PtPdSi(100) [#119], 6.0 Å thick by vdW-DF-cx -> average DOS within approximately ±0.2 eV of the Fermi level 0.221 states/eV per atom
zinc-blende AlP [F-43m] by PBEsol+D3 -> volume per atom 20 Å³ per atom
Mg2GeSiN4 [Pc], neutral Mg vacancy (site 2 of 2), 32-atom cell, from the pure elements by MACE-MPA-0 (machine-learned potential) -> formation energy E_f 5.7 eV
sodium cuprate(III) (NaCuO2) [#12], substitutional lithium impurity at the sodium site (Li_Na), 1 out of 12 by GGA-PBE -> lattice parameter along the a axis 6.604 Å, unit-cell parameter b 2.768 Å, unit cell dimension c 6.090 Å, mean distance between the dopant and its 6 nearest neighbours 2.307 Å, lattice volume change on a per-atom basis -1.603 %
LaY [#194] by GGA-PBE -> average DOS within approximately ±0.2 eV of the Fermi level 1.489 states/eV per atom, average electron speed at the Fermi level 2.701 10⁵ m/s
HfNi3 [#194], substitutional antimony impurity at the hafnium site (Sb_Hf), 1 out of 6 by r²SCAN (remark: doubtful: it includes the strain energy of another functional's geometry) -> substitution energy E_sub 2.1 eV
Ga2AlAsSb2(11-20) [#156], 8.5 Å thick by HSE -> electron affinity (EA) 3.8 eV
Ti2ZnSn [#47], neutral vacancy on the zinc sublattice (V_Zn), relative to the pure elements, supercell of 32 atoms by r²SCAN (remark: doubtful: it includes the strain energy of another functional's geometry) -> formation energy E_f 2.0 eV